r2SCAN ΔSCF on r2SCAN+rVV10 geometries run on amorphous HfO2 with 6.7 F per nm², Cl atom (bonded to Zr, and to 2 Hf of the surface) of intact adsorbed ZrCl4, coverage 0.84 per nm² (remark: not checked against measurements; one small patch, and a learned potential made the glass; the surface is metastable, as it has a lower form; a bond of the surface opens) finished: core-level Cl 2p3/2 binding-energy shift (relative to Cl bonded to Zr in gaseous ZrCl4) = -0.99 eV, initial-state part of the Cl 2p3/2 shift (relative to Cl bonded to Zr in gaseous ZrCl4) = 0.23 eV, final-state (screening) part of the Cl 2p3/2 shift (relative to Cl bonded to Zr in gaseous ZrCl4) = -1.22 eV
RPBE ΔSCF on r2SCAN+rVV10 geometries run on (2×2)-O/Ru(0001) (0.25 ML, hcp hollow), Cl atom (bonded to 3 Ru of the surface; one of 2 alike) of reacted SiMeCl3 (split into CH3ClSi (on O and Ru) and 2 × Cl (on Ru)), θ = 0.99 nm⁻² (remark: not checked against measurements; other products may be lower) finished: core-level Cl 2p3/2 binding-energy shift (relative to Cl bonded to Si in gaseous SiMeCl3, after adding the adsorbate-free surface's work function) = -2.61 eV
r2SCAN ΔSCF on r2SCAN+rVV10 geometries run on Ir(111), with a quarter layer of O in fcc hollows (2×2), Cl atom (bonded to Mo; one of 2 alike) of intact adsorbed MoOCl4, coverage 0.98 per nm² (remark: not checked against measurements; at best metastable, as a reacted form is lower) finished: core-level Cl 2p3/2 binding-energy shift (relative to Cl bonded to Mo in gaseous MoOCl4, after adding the adsorbate-free surface's work function) = -2.76 eV, initial-state part of the Cl 2p3/2 shift (relative to Cl bonded to Mo in gaseous MoOCl4, after adding the adsorbate-free surface's work function) = -0.76 eV, final-state (screening) part of the Cl 2p3/2 shift (relative to Cl bonded to Mo in gaseous MoOCl4, after adding the adsorbate-free surface's work function) = -2.00 eV
HSE06 ΔSCF on r2SCAN+rVV10 geometries run on bare Ge(100) slab with p(2×2) dimer buckling, Cl atom (bonded to Al; one of 2 alike) of intact adsorbed AlCl3, θ = 0.78 nm⁻² (remark: not checked against measurements) finished: core-level Cl 2p3/2 binding-energy shift (relative to Cl bonded to Al in gaseous AlCl3) = -2.88 eV